First-principles data

InPS3 [Immm]; DFT (LDA) (remark: doubtful: it relaxed to a cell whose proportions differ from the given one's by over 8%); E_form: -0.33 eV per atom
PbAl2O4 (lead aluminate) [P21/m]; LAK (remark: doubtful: it includes the strain energy of another functional's geometry); E_form: -2.73 eV per atom
MnCd4S4Se [I-4], moments aligned ferromagnetically; N12 (remark: doubtful: it includes the strain energy of another functional's geometry); E_form: -0.48 eV per atom
Pb7S2Se2Te3 [R-3m]; mBEEF (remark: doubtful: it includes the strain energy of another functional's geometry); E_form: -0.47 eV per atom
GaSr2SiN [P21/m]; hybrid DFT (HSE06) (remark: doubtful: it includes the strain energy of another functional's geometry); E_form: -0.62 eV per atom
RbF5 (rubidium fluoride) [I41/amd]; PET-MAD-S 1.6 (machine-learned potential) (remark: doubtful: it relaxed to a cell whose proportions differ from the given one's by over 8%); E_form: -0.97 eV per atom
CrNiPd6 intermetallic [P4/mmm]; MACE-MPA-0 (machine-learned potential) (remark: not the ground state); E_form: -0.02 eV per atom
Pt5Ni2Ge4 (platinum nickel germanide) [P3m1]; DFT (PBEsol); E_form: -0.31 eV per atom